Cu2MgSiTeSe3 in Cm, Dy on Cu's site, in the growth that favours it most by r2SCAN with HSE06 band edges (remark: further charges may be stable) → formation energy (charge +2, Fermi level at VBM) 1.46 eV, formation energy (charge +1, Fermi level at VBM) 2.62 eV, formation energy (charge 0, Fermi level at VBM) 3.75 eV
YTbRb2O4 in P-3m1, barium atom occupying a rubidium lattice site, growth conditions most conducive to defect formation by r2SCAN with HSE06 band edges (remark: further charges may be stable) → formation energy (charge +1, Fermi level at VBM) -2.87 eV, formation energy (charge -1, Fermi level at VBM) 7.21 eV